Computed values

amorphous InGaZnO_x (In/Ga/Zn molar ratio 5/1/6), O atom (bonded to 1 In, 1 Ga and 1 Zn; 3.05 Å from the defect) at an O vacancy holding one H (charge +1; as H on metal; the missing O was bonded to 2 In and 2 Zn; nearest metals Zn at 1.9 Å, In at 2.0 Å, In at 2.2 Å, Zn at 2.4 Å and Zn at 3.0 Å); HSE06 on r²SCAN geometries (remark: such values missed their lab check; a learned potential made the glass; the sign means little, as η is near 1); C_Q(¹⁷O) 3.86 MHz
the reaction Ni(Me-amd)2(g) + 2/3 Si3H8(g) → NiSi2(s) + HMe-amd(g) + CH3NCCH2(g) + CH2NH(g) + 8/3 H2(g), HMe-amd: N,N'-dimethylacetamidine, Me-amd: N,N'-dimethylacetamidinate; RPBE//rev-vdW-DF2 (remark: this method missed its lab check, putting depositions too far uphill); ZPE-uncorrected reaction energy (electronic energies only) -0.03 eV; reaction free energy at 200 °C with each gas at 1 bar -2.72 eV; reaction free energy at 300 °C with each gas at 1 bar -3.23 eV; reaction free energy at 400 °C with each gas at 1 bar -3.74 eV
hydroxylated α-cristobalite SiO2(101) (single silanols, 4.9 OH/nm²), C atom (in C6H19AlN3; bonded to 3 H and N; C-N 1.44 Å; one of 4 alike) of reacted Al(NMe2)3 (turned into C6H19AlN3 (with H from the slab, on O)), surface coverage 0.61 nm⁻²; HSE06 ΔSCF on r²SCAN+rVV10 geometries (remark: not checked against measurements; other products may be lower); binding-energy shift of the C 1s photoelectron peak relative to C attached to 3 H and one N in gaseous tris(dimethylamino)alane 0.15 eV
antipolar orthorhombic (Pbca) Hf0.5Zr0.5O2 doped with 6.25 cat.% Ce, -2% biaxial strain relative to the polar phase's (001) plane, lowest-energy orientation for this phase, one Hf15Zr15Ce2O64 SQS cell; r2SCAN (remark: not checked against measurements); energy referenced to the polar Pca21 film -37.1 meV per formula unit
Mo(110) slab, initially bare, with F surface coverage of 28.6 atoms per square nanometre, reaction HF(g) → F(surface) + 1/2 H2(g), cell area 0.84 nm²; RPBE//r²SCAN+rVV10 (remark: r2SCAN+rVV10 missed its lab check; a rebuilt layer, which a real surface needn't reach); ΔEr averaged over coverage from 0 to this value -0.37 eV
gaseous BCl2(NMe2), name: dichloro(dimethylamino)borane; ωB97M-V without VV10//ωB97X-D3(BJ); dipole moment 3.11 D
adsorbed CHCCHCHC on the Mo–Si-terminated t-MoSi2(110) surface (t = tetragonal); optB88-vdW//rev-vdW-DF2 (remark: the same calculation in rev-vdW-DF2 missed its lab check); formation energy w.r.t. CH4(g) + H2(g) 5.09 eV
monoclinic hafnium dioxide, Mg replacing Hf (Mg_Hf), charge -1, spin 1/2, about C1 symmetry, nucleus: Hf with 7 O at 2.04 to 2.23 Å, 2.23 Å from the atom with the most spin; HSE06 (remark: this charge is never the stable one; the isotropic part lacks core polarization); Hf-177 isotropic HFCC -16.0 MHz; axial hyperfine constant b of hafnium-177 with A∥ = a + 2b -0.72 MHz